{"compound": "amorphous InGaZnO4 (cooled at 3 K/ps)", "system": "O atom (bonded to 2 In and 1 Zn; 3.84 Å from the defect) at an O vacancy (charge +2; the missing O was bonded to 2 In and 1 Zn; nearest metals In at 2.2 Å, Zn at 2.5 Å, Ga at 2.9 Å, In at 3.4 Å and Zn at 3.5 Å)", "method": "HSE06 on r2SCAN geometries", "remark": "such values missed their lab check; a learned potential made the glass", "¹⁷O QCC (C_Q) [MHz]": 5.78}
{"compound": "amorphous In-Ga-Zn-O (In:Ga:Zn = 1:3:2)", "system": "O atom (bonded to 2 Ga and 1 Zn; 2.94 Å from the defect) at an O vacancy (charge +2; the missing O was bonded to 1 In, 1 Ga and 2 Zn; nearest metals In at 2.4 Å, Zn at 2.5 Å, Zn at 2.8 Å, Ga at 3.0 Å and Ga at 3.3 Å)", "method": "HSE06 on r2SCAN geometries", "remark": "such values missed their lab check; a learned potential made the glass", "¹⁷O QCC (C_Q) [MHz]": -5.47}
{"compound": "amorphous Ga-Zn oxide (Ga:Zn = 1:5)", "system": "O atom (bonded to 4 Zn at 1.88 to 2.34 Å), defect-free, quenched sample 2", "method": "HSE06 on r2SCAN geometries", "remark": "such values missed their lab check; a learned potential made the glass; the sign means little, as η is near 1", "¹⁷O QCC (C_Q) [MHz]": 3.24}
{"compound": "amorphous In-Ga-Zn-O (In:Ga:Zn = 1:1:2)", "system": "O atom (bonded to 1 In, 1 Ga and 1 Zn at 1.82 to 2.11 Å), defect-free, quenched sample 4", "method": "LAK on r2SCAN geometries", "remark": "such values missed their lab check; a learned potential made the glass", "¹⁷O QCC (C_Q) [MHz]": 4.60}
{"compound": "amorphous In-Ga-Zn-O (In:Ga:Zn = 2:1:1)", "system": "O atom (bonded to 3 In and 1 Ga; 3.26 Å from the defect) at interstitial H (charge -1; as a hydroxyl; nearest metals Zn at 2.3 Å, In at 2.6 Å, In at 2.7 Å, In at 3.0 Å and In at 3.0 Å)", "method": "r2SCAN meta-GGA", "remark": "such values missed their lab check; a learned potential made the glass; it may ionize in a larger cell; metals trap two of the electrons, and in HSE06 such forms are almost never as stable as charge +1", "¹⁷O QCC (C_Q) [MHz]": -3.32, "η (EFG)": 0.48}
{"compound": "amorphous In-Ga-Zn-O (In:Ga:Zn = 2:3:1)", "system": "O atom (bonded to 2 In, 1 Ga and 1 Zn at 1.95 to 2.26 Å), defect-free, quenched sample 2", "method": "r2SCAN meta-GGA", "remark": "such values missed their lab check; a learned potential made the glass", "¹⁷O QCC (C_Q) [MHz]": 2.52, "η (EFG)": 0.02}
{"compound": "amorphous In-Ga-Zn-O (In:Ga:Zn = 5:1:6)", "system": "O atom (bonded to 2 In and 1 Zn; 3.10 Å from the defect) at an O vacancy (charge 0; the missing O was bonded to 1 In, 1 Ga and 2 Zn; nearest metals Ga at 1.7 Å, In at 1.8 Å, Zn at 1.9 Å, Zn at 2.8 Å and Zn at 2.9 Å)", "method": "LAK on r2SCAN geometries", "remark": "such values missed their lab check; a learned potential made the glass", "¹⁷O QCC (C_Q) [MHz]": 4.50}
{"compound": "amorphous In-Ga-Zn-O (In:Ga:Zn = 3:2:1)", "system": "O atom (bonded to 1 In and 2 Ga; 2.78 Å from the defect) at interstitial H (charge -1; as H on metal; nearest metals Ga at 1.6 Å, In at 2.5 Å, In at 2.7 Å, Ga at 3.2 Å and Ga at 3.3 Å)", "method": "HSE06 on r2SCAN geometries", "remark": "such values missed their lab check; a learned potential made the glass; usually not the lowest form at this charge; includes a lasting rearrangement of the glass", "¹⁷O QCC (C_Q) [MHz]": 5.21}
{"compound": "indium zinc oxide (amorphous, 2 In per 1 Zn)", "system": "O atom (bonded to 3 In and 1 Zn; 3.92 Å from the defect) at an O vacancy holding one H (charge -1; as H on metal; the missing O was bonded to 3 In; nearest metals In at 2.0 Å, In at 2.0 Å, In at 2.2 Å, In at 3.3 Å and In at 3.8 Å)", "method": "HSE06 on r2SCAN geometries", "remark": "such values missed their lab check; a learned potential made the glass; the structure isn't a minimum in HSE06; it may ionize in a larger cell; metals trap two of the electrons, and in HSE06 such forms are almost never as stable as charge +1; includes a lasting rearrangement of the glass", "¹⁷O QCC (C_Q) [MHz]": -3.43}
{"compound": "amorphous In-Ga-Zn oxide (In:Ga:Zn = 4:1:1)", "system": "O atom (bonded to 4 In; 3.34 Å from the defect) at interstitial H (charge +1; as a hydroxyl; nearest metals Zn at 2.5 Å, In at 2.6 Å, Ga at 2.6 Å, In at 2.7 Å and In at 3.0 Å)", "method": "r2SCAN meta-GGA", "remark": "such values missed their lab check; a learned potential made the glass", "¹⁷O QCC (C_Q) [MHz]": -2.59, "η (EFG)": 0.43}
{"compound": "amorphous In-Ga-Zn-O (In:Ga:Zn = 4:2:3)", "system": "O atom (bonded to 1 In, 1 Ga and 2 Zn at 1.91 to 2.21 Å), defect-free, quenched sample 2", "method": "LAK on r2SCAN geometries", "remark": "such values missed their lab check; a learned potential made the glass", "¹⁷O QCC (C_Q) [MHz]": 2.60}
{"compound": "amorphous In-Ga-Zn-O (In:Ga:Zn = 2:2:1)", "system": "O atom (bonded to 3 In and 1 Zn; 3.22 Å from the defect) at interstitial H (charge +1; as a hydroxyl; nearest metals Zn at 2.5 Å, Zn at 2.6 Å, Ga at 2.7 Å, In at 2.7 Å and In at 2.9 Å)", "method": "LAK on r2SCAN geometries", "remark": "such values missed their lab check; a learned potential made the glass", "¹⁷O QCC (C_Q) [MHz]": 2.45}
{"compound": "indium zinc oxide (amorphous, 1 In per 2 Zn)", "system": "O atom (bonded to 1 In and 3 Zn; 3.93 Å from the defect) at an O vacancy (charge 0; the missing O was bonded to 2 In and 3 Zn; nearest metals Zn at 2.0 Å, In at 2.0 Å, Zn at 2.1 Å, In at 2.2 Å and Zn at 2.5 Å)", "method": "LAK on r2SCAN geometries", "remark": "such values missed their lab check; a learned potential made the glass; it may ionize in a larger cell", "¹⁷O QCC (C_Q) [MHz]": 2.06}
{"compound": "amorphous In-Ga-Zn-O (In:Ga:Zn = 5:1:3)", "system": "O atom (bonded to 2 In, 1 Ga and 1 Zn; 2.85 Å from the defect) at an O vacancy (charge +2; the missing O was bonded to 1 In, 1 Ga and 2 Zn; nearest metals Zn at 2.0 Å, Zn at 2.3 Å, In at 2.6 Å, Ga at 2.9 Å and Ga at 3.2 Å)", "method": "r2SCAN meta-GGA", "remark": "such values missed their lab check; a learned potential made the glass; includes a lasting rearrangement of the glass; the sign means little, as η is near 1", "¹⁷O QCC (C_Q) [MHz]": 2.42, "η (EFG)": 0.98}
{"compound": "amorphous In-Ga-Zn-O (In:Ga:Zn = 1:3:6)", "system": "O atom (bonded to 2 Ga and 2 Zn at 1.83 to 2.47 Å), defect-free, quenched sample 4", "method": "r2SCAN with semicore states", "remark": "such values missed their lab check; a learned potential made the glass", "¹⁷O QCC (C_Q) [MHz]": 3.47}
{"compound": "In2O3 in the amorphous state", "system": "O atom (bonded to 4 In at 2.11 to 2.34 Å), defect-free, quenched sample 3", "method": "r2SCAN meta-GGA", "remark": "such values missed their lab check; a learned potential made the glass", "¹⁷O QCC (C_Q) [MHz]": -1.82, "η (EFG)": 0.51}
{"compound": "indium gallium oxide (amorphous, 3 In per 1 Ga)", "system": "O atom (bonded to 1 In and 2 Ga at 1.87 to 2.19 Å), defect-free, quenched sample 3", "method": "r2SCAN meta-GGA", "remark": "such values missed their lab check; a learned potential made the glass", "¹⁷O QCC (C_Q) [MHz]": -3.98, "η (EFG)": 0.70}
{"compound": "indium zinc oxide (amorphous, 1 In per 1 Zn)", "system": "O atom (bonded to 2 In and 2 Zn; 3.30 Å from the defect) at interstitial H (charge -1; as H on metal; nearest metals In at 1.8 Å, Zn at 2.3 Å, Zn at 2.7 Å, Zn at 2.9 Å and Zn at 3.0 Å)", "method": "LAK on r2SCAN geometries", "remark": "such values missed their lab check; a learned potential made the glass; usually not the lowest form at this charge; includes a lasting rearrangement of the glass", "¹⁷O QCC (C_Q) [MHz]": -1.22}
{"compound": "amorphous In-Ga-Zn-O (In:Ga:Zn = 1:4:1)", "system": "O atom (bonded to 3 Ga; 2.69 Å from the defect) at an O vacancy holding one H (charge -1; as H on metal; the missing O was bonded to 1 In and 2 Ga; nearest metals Ga at 1.4 Å, In at 1.9 Å, Ga at 2.1 Å, In at 3.4 Å and Ga at 3.5 Å)", "method": "LAK on r2SCAN geometries", "remark": "such values missed their lab check; a learned potential made the glass; metals trap two of the electrons, and in HSE06 such forms are almost never as stable as charge +1", "¹⁷O QCC (C_Q) [MHz]": 4.97}
{"compound": "indium gallium oxide (amorphous, 2 In per 1 Ga)", "system": "O atom (bonded to 2 In and 2 Ga; to 1 In and 2 Ga without the defect; 2.56 Å from the defect) at an O vacancy holding one H (charge +1; as H on metal; the missing O was bonded to 2 In and 1 Ga; nearest metals In at 2.0 Å, In at 2.1 Å, Ga at 2.8 Å, In at 3.1 Å and Ga at 3.2 Å)", "method": "HSE06 on r2SCAN geometries", "remark": "such values missed their lab check; a learned potential made the glass; includes a lasting rearrangement of the glass", "¹⁷O QCC (C_Q) [MHz]": 4.83}
{"compound": "amorphous In-Ga-Zn oxide (In:Ga:Zn = 3:1:2)", "system": "O atom (bonded to 1 In and 3 Zn at 1.99 to 2.08 Å), defect-free, quenched sample 6", "method": "r2SCAN meta-GGA", "remark": "such values missed their lab check; a learned potential made the glass; the sign means little, as η is near 1", "¹⁷O QCC (C_Q) [MHz]": 2.39, "η (EFG)": 0.93}
{"compound": "Ga2O3 in the amorphous state", "system": "O atom (bonded to 3 Ga; to 4 Ga without the defect; 2.40 Å from the defect) at interstitial H (charge -1; as H on metal; nearest metals Ga at 1.6 Å, Ga at 2.2 Å, Ga at 2.5 Å, Ga at 2.6 Å and Ga at 3.2 Å)", "method": "HSE06 on r2SCAN geometries", "remark": "such values missed their lab check; a learned potential made the glass; usually not the lowest form at this charge; includes a lasting rearrangement of the glass", "¹⁷O QCC (C_Q) [MHz]": 4.88}
{"compound": "gallium zinc oxide (amorphous, 5 Ga per 1 Zn)", "system": "O atom (bonded to 3 Ga; 2.91 Å from the defect) at an O vacancy holding one H (charge -1; as H on metal; the missing O was bonded to 3 Ga; nearest metals Ga at 1.5 Å, Ga at 1.7 Å, Ga at 1.9 Å, Ga at 3.3 Å and Ga at 3.5 Å)", "method": "r2SCAN meta-GGA", "remark": "such values missed their lab check; a learned potential made the glass; metals trap two of the electrons, and in HSE06 such forms are almost never as stable as charge +1", "¹⁷O QCC (C_Q) [MHz]": 5.05, "η (EFG)": 0.56}
{"compound": "indium zinc oxide (amorphous, 1 In per 3 Zn)", "system": "O atom (bonded to 1 In and 3 Zn; 2.66 Å from the defect) at an O vacancy holding two H (charge 0; as two H on metals; the missing O was bonded to 3 In and 1 Zn; nearest metals In at 2.1 Å, Zn at 2.1 Å, In at 2.2 Å, In at 2.6 Å and Zn at 2.9 Å)", "method": "r2SCAN meta-GGA", "remark": "such values missed their lab check; a learned potential made the glass", "¹⁷O QCC (C_Q) [MHz]": 3.67, "η (EFG)": 0.54}